Calculated properties

## bare Mo(110), HfCl4 adsorbed on a full inhibitor layer of acetylacetone (enol) (bound by Hacac → C5H7O2* + ½ H2; 3.3 per nm²), less one molecule per cell,, 1.54 nm² cell
r2SCAN+rVV10 results
shortest distance from the molecule's Hf to the surface's Mo: 3.10 Å
shortest distance from the molecule's Cl to the surface's Mo: 2.50 Å
shortest distance from the molecule's Hf to an inhibitor's O: 2.18 Å
height of the precursor's Hf above the undisturbed layer's top heavy atom: -0.2 Å
net Bader charge of the adsorbed molecule: -0.30 e